{"compound": "monoclinic NaMgMnBr5 (sodium magnesium manganese bromide)", "space_group": "C2/c, monoclinic", "method": "r2SCAN+U+rVV10", "magnitude of the Mg quadrupole coupling constant [MHz]": 3.00, "highest Mg NQR frequency [MHz]": 0.799, "Vzz at the Mn nucleus [×10²¹ V/m²]": 1.52, "asymmetry parameter of the electric field gradient at Mn": 0.45, "magnitude of the Mn quadrupole coupling constant [MHz]": 12.1, "highest Mn NQR frequency [MHz]": 3.51}
{"compound": "tetragonal Ca2MnIr3Ge4 (calcium manganese iridium germanide)", "space_group": "P-4m2, tetragonal", "method": "r2SCAN meta-GGA", "minimum iridium–germanium bond distance d_min [angstrom]": 2.47, "minimum manganese–germanium bond distance d_min [angstrom]": 2.53, "minimum calcium–germanium bond distance d_min [angstrom]": 3.17}
{"compound": "triclinic Li2W2O7 (lithium tungsten oxide)", "space_group": "P-1, triclinic", "method": "r2SCAN meta-GGA", "linear pressure coefficient of Eg [meV/GPa]": -17.2, "calculated dE_g/d ln V [eV]": 1.07, "calculated hydrostatic deformation potential of the lowest direct gap (dE/d ln V) [eV]": 0.95, "K [GPa]": 61.8}
{"compound": "tetragonal Ti-Mo-Ni compound Ti2MoNi9", "space_group": "P4/mmm, tetragonal", "method": "r2SCAN meta-GGA", "absorption cross section per unit volume of a small sphere in water from 400 to 700 nm [μm²/μm³]": 7.3, "absorption cross section per unit volume of a small sphere in water from 700 to 1350 nm [μm²/μm³]": 2.2}